Computed values

MACE-MPA-0 (machine-learned potential) predicts that a cesium dopant on a rubidium site (CsRb) in perovskite RbUO3 (1 in every 8 substituted) has a substitutional energy of 0.42 eV.
DFT (PBEsol) predicts that a neutral selenium vacancy (VSe) (site 1 of 2) in Ag2Ga2Se3Po [C2] (32-atom supercell, referenced to the pure elements) has a formation energy E_f of 1.56 eV.
DFT (PBEsol) predicts that Y4BiTe3 [Cmmm] has an atomic volume of 28.7 A^3/atom.
r2SCAN meta-GGA predicts that Zn6SnO8 [Fm-3m] has an atomic volume of 10.7 A^3/atom.
HSE06 hybrid DFT predicts that a neutral calcium vacancy (VCa) in Ca3InN3 [P6_3/m] (calculated in a cell of 28 atoms) (remark: doubtful) has a calculated maximum gap around the Fermi energy of 0.820 eV.
r2SCAN meta-GGA predicts that the (10-10) surface of Rh2Au3Zn4 [P-3m1] (3.7 Å film) has a WF of 4.64 eV.
GAM gives the (10-10) Mg3Rh2NiIn3 surface [P-62m] (13.1 Å thick film) a calculated energy gap of 0.00 eV.
DFT (PBEsol) gives the (100) Sc2CoSi2 surface [P4/mbm] (12.2 Å thick film) a DOS within ~0.2 eV of EF of 0.757 states/eV per atom.
r2SCAN+SOC gives the (110) V5Mo4Rh surface [P4/mmm] (8.6 Å thick film) a DOS within ~0.2 eV of EF of 0.922 states/eV per atom.
HISS gives the (001) Ni3P surface [Cmcm] (13.1 Å thick film) (remark: doubtful: it includes the strain energy of another functional's geometry) a surface formation energy of 2.06 J/m^2.
r2SCAN meta-GGA gives TaFeGe [P-62m] a ΔHf of -0.12 eV per atom.
r2SCAN meta-GGA gives the (100) surface of PuOF [P4/nmm] (7.8 Å film) a magnetic moment per atom of 1.67 μB per atom.
DFT (PBEsol) predicts that a (001) film of Ti3SiC (approximately 12 Å thick, indexed in the unit cell of the ordered structure) has a calculated energy gap of 0.00 eV.
r2SCAN+D3(BJ) predicts that a tellurium dopant on a titanium site (TeTi) in 1T-TiSe2 (1 in every 9 substituted) (remark: doubtful: the average over energy may be far from the value at the Fermi level itself, and can even change the other way) has a DOS within ~0.4 eV of EF of 0.245 states/eV per atom.
HSE06 hybrid DFT gives CsLiTeBr4Cl2 [C2] an atomic volume of 37.6 A^3/atom.
SevenNet-0 (machine-learned potential) gives a neutral Ni vacancy (site 4 of 4) in Ni9In2Sb [P4/mmm] (48-atom cell, from the pure elements) a formation energy E_f of 0.49 eV.